DFT results

Crystal; Symmetry; Case; Method; G0W0 quasiparticle band gap with an HSE06 starting point [eV]; Smallest same-spin direct gap from G0W0 on top of HSE06 [eV]; CBM exchange splitting (G0W0, HSE06 starting point) [eV]; VBM spin splitting (G0W0, HSE06 starting point) [eV]
ZnCr(BO3)2; R-3; start: HSE06; G0W0 from HSE06; 2.32; 2.76; 1.54; 0.45
AgNb2F12; P-1, No. 2; start: HSE06; G0W0 from HSE06; 5.51; 5.58; 0.00; 0.00